{"formula": "HfTi3Bi2P2", "sg": "P3m1", "case": "(11-20) face, 7.3 Å film", "xc": "HSE", "density of states within about 0.2 eV of the Fermi energy [states/eV per atom]": 0.440}
{"formula": "Au4Ag4Sn", "sg": "I4/mmm", "case": "(110) face, 12.6 Å film", "xc": "r²SCAN", "remark": "doubtful", "density of states within about 0.2 eV of the Fermi energy [states/eV per atom]": 0.246}
{"formula": "MgNbZn2", "sg": "P4/mmm", "case": "(110) face, 6.2 Å film", "xc": "GGA-PBEsol", "remark": "doubtful", "density of states within about 0.2 eV of the Fermi energy [states/eV per atom]": 0.710}
{"formula": "Ca2AgCu2", "sg": "C2/c", "case": "(010) face, 5.6 Å film", "xc": "r²SCAN", "remark": "doubtful", "density of states within about 0.2 eV of the Fermi energy [states/eV per atom]": 0.452}
{"formula": "SrAuP", "sg": "I4_1md", "xc": "WC", "density of states within about 0.2 eV of the Fermi energy [states/eV per atom]": 0.268}
{"formula": "La3GeN", "case": "(100) film, about 10 Å thick (on the ordered crystal's own axes)", "xc": "HSE", "density of states within about 0.2 eV of the Fermi energy [states/eV per atom]": 0.613}
{"formula": "Y2GaSi2", "sg": "Immm", "case": "(100) face, 4.0 Å film", "xc": "HSE", "density of states within about 0.2 eV of the Fermi energy [states/eV per atom]": 0.483}
{"formula": "La2PtSe", "sg": "R-3m", "xc": "BEEF-vdW", "density of states within about 0.2 eV of the Fermi energy [states/eV per atom]": 0.651}
{"formula": "LaScRhSi2", "sg": "I-4m2", "case": "(100) face, 8.3 Å film", "xc": "HISS", "density of states within about 0.2 eV of the Fermi energy [states/eV per atom]": 0.420}
{"formula": "Y2NiSi2", "sg": "C2/m", "case": "(001) face, 8.8 Å film", "xc": "GGA-PBEsol", "density of states within about 0.2 eV of the Fermi energy [states/eV per atom]": 0.541}
{"formula": "PdFeTe2", "sg": "P-3m1", "xc": "GGA-PBEsol", "density of states within about 0.2 eV of the Fermi energy [states/eV per atom]": 0.884, "average v_F [10⁵ m/s]": 3.110, "spin polarisation near the Fermi level [%]": -14.70, "largest atomic spin magnetic moment [μB]": 0.543}
{"formula": "Ti2NiP", "sg": "P2_1/m", "case": "(100) face, 9.1 Å film", "xc": "r²SCAN", "density of states within about 0.2 eV of the Fermi energy [states/eV per atom]": 0.969}
{"formula": "Np2Ni2In", "sg": "P4/mbm", "case": "(100) surface, 7.0 Å film", "xc": "HSEsol", "remark": "not the ground state", "density of states within about 0.2 eV of the Fermi energy [states/eV per atom]": 0.497, "spin polarisation near the Fermi level [%]": -2.09, "largest atomic spin magnetic moment [μB]": 3.665}
{"formula": "Sc3HfSn2C2", "sg": "P3m1", "case": "(11-20) face, 5.0 Å film", "xc": "GGA-PBEsol", "density of states within about 0.2 eV of the Fermi energy [states/eV per atom]": 0.682}
{"formula": "Pd2In3", "sg": "P4/mbm", "case": "(100) surface, 3.6 Å film", "xc": "r²SCAN", "remark": "doubtful", "density of states within about 0.2 eV of the Fermi energy [states/eV per atom]": 0.575}
{"formula": "Nb4WSi3", "sg": "I4/mcm", "case": "(101) face, 9.0 Å film", "xc": "GGA-PBEsol", "density of states within about 0.2 eV of the Fermi energy [states/eV per atom]": 0.552}
{"formula": "TiIn", "sg": "Pmma", "case": "(001) face, 10.2 Å film", "xc": "HSEsol", "density of states within about 0.2 eV of the Fermi energy [states/eV per atom]": 0.880}
{"formula": "Y4Ga2O", "sg": "I4/mmm", "case": "(100) face, 9.0 Å film", "xc": "GGA-PBEsol", "density of states within about 0.2 eV of the Fermi energy [states/eV per atom]": 0.747}
{"formula": "Sc4ZrZn", "sg": "P4/mmm", "case": "(110) surface, 4.5 Å film", "xc": "GGA-PBEsol", "density of states within about 0.2 eV of the Fermi energy [states/eV per atom]": 1.478}
{"formula": "Rh3Ga", "sg": "I4/mmm", "case": "(100) face, 7.7 Å film", "xc": "GGA-PBEsol", "density of states within about 0.2 eV of the Fermi energy [states/eV per atom]": 1.129}
{"formula": "Mg2PdAl", "sg": "P6_3/mmc", "case": "(0001) face, 4.3 Å film", "xc": "BLYP", "density of states within about 0.2 eV of the Fermi energy [states/eV per atom]": 0.375}
{"formula": "ordered Mg0.5Zn0.5Hf2", "sg": "P4/mmm", "case": "(101) face, 12.2 Å film", "xc": "r²SCAN+rVV10", "density of states within about 0.2 eV of the Fermi energy [states/eV per atom]": 0.757}
{"formula": "Sc2Ru3Al", "sg": "Cmmm", "case": "(100) face, 4.3 Å film", "xc": "HSE", "density of states within about 0.2 eV of the Fermi energy [states/eV per atom]": 0.764}
{"formula": "HfAsP", "sg": "P4/nmm", "xc": "GGA-PBEsol", "density of states within about 0.2 eV of the Fermi energy [states/eV per atom]": 0.351, "polycrystalline shear modulus in the Voigt-Reuss-Hill approximation [GPa]": 60.06, "E_VRH [GPa]": 156.5, "c11 [GPa]": 205.4, "c12 [GPa]": 98.57, "c13 [GPa]": 78.83}